Calculated properties

- niobium vanadium sulfide (NbVS4) (C2/m): HSE06+D3(BJ) (remark: doubtful: it includes the strain energy of another functional's geometry) mixing enthalpy with respect to P63/mmc NbS2 and P63/mmc VS2 -15.44 meV/atom